DFT results

According to rev-vdW-DF2//r2SCAN+rVV10, the reaction O-H* + Hf(NEtMe)4 → O-Hf(NEtMe)3* + HNEtMe (first ligand exchange) on hydroxylated wurtzite ZnO(0001), with 5.6 bridging OH per nm² (1.08 nm² cell) (remark: r2SCAN+rVV10 missed its lab check on barriers; other bonds change too; the polar slab has an unscreened field) has an overall barrier (largest rise from any state to a later one, desorption included) of 0.49 eV.